When a Zn atom (neighbours O at 1.90, 1.95, 2.07 and 2.13 Å; nearest metal Ga at 2.83 Å) in amorphous InGaZnO4 with a low mass density of 5.24 g cm⁻³ (no defects, quench #6) is calculated with r²SCAN ΔSCF (remark: not checked against measurements; a learned potential made the glass), the Zn 2p binding energy relative to the average for zinc in the defect-free film is 0.23 eV.